Calculated properties

LDA run on PdSi (palladium monosilicide) (Pmmn) finished: ΔHf = -0.51 eV per atom [lab value: PdSi (Pnma): formation enthalpy -54 kJ/mol]